Calculated properties

monolayer α-In2Se3-type In2SeTe2 whose planes run Te, In, Se, In, Te from the bottom, relaxed from a polar start, fourfold metal below and sixfold above; DFT (LDA) (remark: not checked against measurements); valence-band maximum (VBM) vs. vacuum above the slab: -5.730 eV; conduction-band minimum (CBM) measured from the upper-surface vacuum level: -4.876 eV
AbA–BcB stacking of bilayer MoSSe with its Se-Mo-S sheets in Se-to-Se contact, at -4% biaxial strain, sites lettered from the bottom, anions in capitals; r2SCAN+rVV10 (remark: not checked against measurements); energy of the valence band top at K measured from the vacuum level above: -6.128 eV; wavefunction weight on layer 1 from the bottom at the valence band edge Ev: 0.00 %; wavefunction weight on layer 2 from the bottom at the valence band edge Ev: 100 %; CBM energy at 0.56 of the distance from Γ to K, referenced to the top-surface vacuum level: -4.657 eV; CBM weight on layer 1 from the bottom: 54 %; CBM weight on layer 2 from the bottom: 46 %
bilayer of GaSe-type GaInS2 (S-In-Ga-S from the bottom) on GaSe in AbbA CaaC stacking, sites lettered from the bottom, anions in capitals, strained to a common lattice; DFT (LDA) (remark: not checked against measurements); valence-band maximum (VBM) vs. vacuum above the slab: -5.545 eV; conduction-band minimum (CBM) measured from the upper-surface vacuum level: -4.356 eV
a bilayer of BiTeBr (Te-Bi-Br from the bottom) in AbC BaC stacking, sites lettered from the bottom, anions in capitals; optB86b-vdW (remark: not checked against measurements); valence-band maximum (VBM) vs. vacuum above the slab: -6.627 eV; conduction-band minimum (CBM) measured from the upper-surface vacuum level: -5.614 eV
a bilayer of PtSSe (S-Pt-Se from the bottom) on HfS2 in AbC BaC stacking, sites lettered from the bottom, anions in capitals, strained to a common lattice; rev-vdW-DF2 with spin-orbit coupling (remark: not checked against measurements); valence band edge vs. the vacuum level above the top surface (at 0.28 of the way along Γ→K): -5.508 eV; wavefunction weight on layer 1 from the bottom at the valence band edge Ev: 15 %; wavefunction weight on layer 2 from the bottom at the valence band edge Ev: 85 %; vacuum-aligned CBM at M (top-side vacuum reference): -4.847 eV; CBM weight on layer 1 from the bottom: 99 %; CBM weight on layer 2 from the bottom: 1 %
3R-like WSi2N4 homobilayer with the stacking sequence AbBcBbA BcCaCcB, under a vertical pressure of 1 GPa, sites lettered from the bottom, anions in capitals; rev-vdW-DF2 with spin-orbit coupling (remark: not checked against measurements); vacuum-aligned VBM at Γ (upper-side vacuum): -5.163 eV; wavefunction weight on layer 1 from the bottom at the valence band edge Ev: 93 %; wavefunction weight on layer 2 from the bottom at the valence band edge Ev: 7 %; conduction band edge at K with respect to the vacuum level above the slab: -3.311 eV; CBM weight on layer 1 from the bottom: 0.00 %; CBM weight on layer 2 from the bottom: 100 %
bilayer of GaSe-type Ga2SeTe (Se-Ga-Ga-Te from the bottom) on ZrSe2 in AbC BaaB stacking, sites lettered from the bottom, anions in capitals, strained to a common lattice; rev-vdW-DF2 with spin-orbit coupling (remark: not checked against measurements; rough, as the gap is nearly or fully closed); vacuum-aligned VBM at Γ (upper-side vacuum): -4.659 eV; wavefunction weight on layer 1 from the bottom at the valence band edge Ev: 0.00 %; wavefunction weight on layer 2 from the bottom at the valence band edge Ev: 100 %; vacuum-aligned CBM at M (top-side vacuum reference): -4.754 eV; CBM weight on layer 1 from the bottom: 99 %; CBM weight on layer 2 from the bottom: 1 %
GaSe/In2Te3 heterobilayer with polar α-In2Se3-type In2Te3, 2×2 on √3×√3 cells, rotated by 30°, the polar layer strained to fit, the polar layer's dipole away from GaSe, which lies on its sixfold side; rev-vdW-DF2 with spin-orbit coupling (remark: not checked against measurements); VBM vs. top-side vacuum level at Γ (supercell, folded BZ): -5.446 eV; wavefunction weight on layer 1 from the bottom at the valence band edge Ev: 100 %; wavefunction weight on layer 2 from the bottom at the valence band edge Ev: 0.00 %; E_CBM − E_vac (top-side vacuum, Γ of the supercell BZ): -4.901 eV; CBM weight on layer 1 from the bottom: 89 %; CBM weight on layer 2 from the bottom: 11 %
bilayer of WSiGeN4 (N-Si-N-W-N-Ge-N from the bottom) on WSi2N4 in AbBcBbA BcCaCcB stacking, sites lettered from the bottom, anions in capitals, strained to a common lattice; r2SCAN+rVV10 (remark: not checked against measurements); vacuum-aligned VBM at Γ (upper-side vacuum): -5.532 eV; wavefunction weight on layer 1 from the bottom at the valence band edge Ev: 94 %; wavefunction weight on layer 2 from the bottom at the valence band edge Ev: 6 %; conduction band edge at K with respect to the vacuum level above the slab: -3.657 eV; CBM weight on layer 1 from the bottom: 0.00 %; CBM weight on layer 2 from the bottom: 100 %
an SnS-type monolayer of SiGeSeTe (Si and Te above, Ge and Se below), relaxed from a polar start; DFT-PBEsol (remark: not checked against measurements; another form is lower than the polar one); valence-band maximum (VBM) vs. vacuum above the slab: -3.872 eV; conduction-band minimum (CBM) measured from the upper-surface vacuum level: -3.622 eV
bilayer of GaSe-type Ga2SSe (S-Ga-Ga-Se from the bottom) on GaS in AbbA CbbC stacking, sites lettered from the bottom, anions in capitals, strained to a common lattice; HSE06 on r2SCAN+rVV10 geometries (remark: not checked against measurements); valence band edge vs. the vacuum level above the top surface (at 0.14 of the way along Γ→K): -6.211 eV; wavefunction weight on layer 1 from the bottom at the valence band edge Ev: 51 %; wavefunction weight on layer 2 from the bottom at the valence band edge Ev: 49 %; vacuum-aligned CBM at M (top-side vacuum reference): -3.428 eV; CBM weight on layer 1 from the bottom: 74 %; CBM weight on layer 2 from the bottom: 26 %
parallel bilayer GaSe with AbbA BccB stacking, at -4% biaxial strain, sites lettered from the bottom, anions in capitals; optB86b-vdW (remark: not checked against measurements); valence-band maximum (VBM) vs. vacuum above the slab: -5.870 eV; conduction-band minimum (CBM) measured from the upper-surface vacuum level: -3.799 eV